Computed values

* Sc7BCl12 (R3, rhombohedral): Meep, on r2SCAN with the gap of HSE06 polarization extinction ratio (PER) of the wire grid at 248 nm 8.8 dB, optical transmission through the wire-grid polarizer (WGP) at 248 nm 66 %
* Y5SiS4 (I4/m, tetragonal): r2SCAN r2SCAN plasma frequency 4.96 eV, r2SCAN resistivity of a square wire of width 8 nm at room temperature 31.4 μΩ cm, Ziman resistivity ρ_e-ph at T = 77 K (r²SCAN) 2.82 μΩ cm, τ_Drude (300 K, r2SCAN) 9.9 fs, r2SCAN phonon-limited TCR at room temperature 0.371 % per K, ρ_max/ρ_min over crystal directions in r2SCAN 1.18
* In5PbSb3Te (P1, triclinic): r2SCAN+rVV10 mass density 5.93 g/cm^3, energy above the lowest-energy combination of other phases 56 meV/atom, cohesive energy 2.88 eV atom⁻¹, Fermi-level density of states 0.00 per eV per atom
* Bi2OF4 (C2/c, monoclinic): r2SCAN+rVV10 ΔH_f -2.4 eV atom⁻¹